| compound | system | theory | remark | result |
|---|---|---|---|---|
| low-cristobalite SiO$_2$(101) (single-silanol coverage: 4.9 nm⁻²) | band of the Si-O stretch of OH bonded to Si (2 modes per cell) at the reacting site after the step Hf-O-H* + SiH(NMe2)3 → Hf-O-SiH(NMe2)2* + HNMe2 (earlier: HfCl4 binds at O-H and loses Cl as HCl, then H2O replaces the grafted group's Cl with OH, releasing HCl (three times)), cell area 1.6 nm² | DFT (PBEsol) | not checked against measurements; the product may have lower forms; rough, from few k-points | absolute IR intensity A per cell (E ∥ surface, both directions summed) 200 km/mol |
| Pt(111) (clean) | band of the antisymmetric Pt-O stretch of O bonded to three Pt (2 modes per cell) at the reacting site after the step RuO4 → RuO3* + O*, cell area 1.1 nm² | rev-vdW-DF2 | not checked against measurements; the product may have lower forms | IR intensity per cell from the dynamic dipole normal to the surface 0.0 km/mol |
| bare W(110) | band of the rock of CH3 bonded to N (the 3rd highest in wavenumber of 3 such; one mode per cell) at the reacting site after the step SiMe3(NMe2) → SiMe3* + NMe2*, 1.1 nm² cell | rev-vdW-DF2 | not checked against measurements; the product may have lower forms | IR intensity per cell from the dynamic dipole normal to the surface 0.0 km/mol |
| β-Si3N4(0001) with 6.0 NH2 and 6.0 NH per nm² | band of the rock of NH2 bonded to Si (the higher in wavenumber of 2 such; one mode per cell) at the reacting site after the step N-H* + HfCp(NMe2)3 → N-Hf(C5H5)(NMe2)2* + HNMe2, 1.5 nm² cell | DFT (PBEsol) | not checked against measurements; the product may have lower forms; rough, from few k-points | absolute IR intensity A per cell (E ∥ surface, both directions summed) 86 km/mol |
| Ir(111) (clean) | band of the antisymmetric C-H stretch of CH2 bonded to C and Ir (one mode per cell) at the reacting site before the step ZnEt* → Zn* + Et* (earlier: ZnEt2 dissociates at its bond to Et), cell area 1.0 nm² | DFT (PBEsol) | not checked against measurements | IR intensity per cell from the dynamic dipole normal to the surface 0.0 km/mol |
| amorphous InGaZnO$_4$ slab bearing 6.9 OH per square nanometer of surface | band of the Si-Cl stretch of Cl bonded to Si (mixed with the Si-Si stretch of Si bonded to three Cl and Si; the higher in wavenumber of 2 such; one mode per cell) at the reacting site after the step O-Si(SiCl3)Cl2* + H2O → O-Si(SiCl3)Cl(OH)* + HCl (earlier: Si2Cl6 binds at O-H and loses Cl as HCl; SiCl3 = trichlorosilyl), cell area 1.2 nm² | DFT (PBEsol) | not checked against measurements; one small patch, and a learned potential made the glass; another conformer than in r2SCAN+rVV10; the product may have lower forms; rough, from few k-points | absolute IR intensity A per cell (E ∥ surface, both directions summed) 68 km/mol |
| zinc-blende ZnS(110), with one H2S for each top Zn, a third of them split into SH and H | band of the torsion of SH2 bonded to Zn (one mode per cell) at the reacting site before the step S-H* + HfCl4 → S-HfCl3* + HCl, 1.2 nm² cell | DFT (PBEsol) | not checked against measurements | IR intensity per cell from the dynamic dipole normal to the surface 3.0 km/mol |
| bare Ru(0001) | band of the C-H stretch of CH bonded to two C, Pt and Ru (4 modes per cell) at the reacting site after the step Pt(MeCp)Me3 → C9H15Pt* + H* (Pt(MeCp)Me3 dissociates at a C-H bond of the ring's methyl), 1.0 nm² cell | DFT (PBEsol) | not checked against measurements; the product may have lower forms | IR intensity per cell from the dynamic dipole normal to the surface 0.4 km/mol |
| hydroxylated m-HfO$_2$($\bar{1}$11) surface (OH coverage: 2.3 nm⁻² terminal, 2.3 nm⁻² bridging) | band of the scissor of CH2 bonded to C and Zn (one mode per cell) at the reacting site after the step O-H* + ZnEt2 → O-ZnEt* + C2H6, cell area 1.3 nm² | DFT (PBEsol) | not checked against measurements; the product may have lower forms | IR intensity per cell from the dynamic dipole normal to the surface 1.9 km/mol |
| Mo(110) (clean) | band of the symmetric W-F stretch of F bonded to Mo and W (mixed with the Mo-F stretch of F bonded to Mo and W; one mode per cell) at the reacting site after the step WF4* → WF3* + F* (earlier: WF6 dissociates at its bond to F, then the fragment gives F to the face), cell area 1.1 nm² | r2SCAN+rVV10 | not checked against measurements; the product may have lower forms | IR intensity per cell from the dynamic dipole normal to the surface 3.0 km/mol |
| fluorinated rutile TiO2(110), with 5.2 terminal F and 5.2 bridging F per nm² | band of the symmetric Ti-F stretch of F bonded to two Ti (mixed with the motion of the slab's own bonds; 6 modes per cell), cell area 1.1 nm² | DFT (PBEsol) | not checked against measurements; one of several forms of this termination; less sure, as it couples to atoms that were held | IR intensity per cell from the dynamic dipole normal to the surface 63 km/mol |
| silicon (001) (clean, 2x1 reconstruction) | band of the bend of OH bonded to Si (mixed with the Si-O stretch of OH bonded to Si; one mode per cell) at the reacting site after the step H2O(g) → OH* + H* (at the two atoms of one dimer (bare Si and bare Ge)), cell area 2.4 nm² | DFT (PBEsol) | not checked against measurements; the product may have lower forms; rough, from few k-points | absolute IR intensity A per cell (E ∥ surface, both directions summed) 210 km/mol |